Crystal & Functional & Remark & Dissociation energy D_0 [eV] \\
\hline
gas-phase dissociation GeCl4(PMe3)⁺ (in loosely held pieces) → GeCl3(PMe3) + Cl⁺ & ωB97M-V//ωB97X-D3(BJ) & not checked against measurements & 8.78 \\
formation of the H⁺ fragment ion from gaseous IrH(PF₃)₃⁺ by neutral loss of Ir(PF₃)₃ & ωB97M-V//ωB97X-D3(BJ) & not checked against measurements & 8.73 \\
gas-phase dissociation Mo(EtCp)(CO)2(NO)⁺ → Mo(EtCp)(CO)2⁺ (rearranged) + NO & ωB97M-V//ωB97X-D3(BJ) & not checked against measurements; far from the other functionals; the double hybrid and the other functionals disagree; a ground state's spin is unsure & 2.38 \\
the gas-phase dissociation AlMe2(iPr)⁻ → AlMe2 + iPr⁻ & ωB97M-V//ωB97X-D3(BJ) & not checked against measurements; the ion is at best metastable & 3.36 \\
gas-phase dissociation Si(iBu)Cl2⁻ → Si(iBu)Cl⁻ + Cl & ωB97M-V//ωB97X-D3(BJ) & not checked against measurements & 4.79 \\
gas-phase dissociation SiHMe2⁺ → SiMe2 + H⁺ & ωB97M-V//ωB97X-D3(BJ) & not checked against measurements & 9.56 \\
SeF⁻ → F⁻ + Se (gas phase) & ωB97M-V//ωB97X-D3(BJ) & not checked against measurements & 2.31 \\
AlH₂Cl⁻(g) → AlH₂(g) + Cl⁻(g) & ωB97M-V//ωB97X-D3(BJ) & not checked against measurements & 2.12 \\
the gas-phase dissociation MoO2FCl⁺ → MoO2Cl + F⁺ & ωB97M-V//ωB97X-D3(BJ) & not checked against measurements & 11.04 \\
bond cleavage in isolated Al(NCO)₂⁻ giving Al(NCO) + NCO⁻ & ωB97M-V//ωB97X-D3(BJ) & not checked against measurements & 2.00 \\
PCl⁺ formation from gaseous PCl₂⁺ by neutral loss of Cl & ωB97M-V//ωB97X-D3(BJ) & not checked against measurements & 3.93 \\
Pd⁻ + Br dissociation channel of gas-phase PdBr⁻ & ωB97M-V//ωB97X-D3(BJ) & not checked against measurements; includes a large, rough spin-orbit shift & 4.13 \\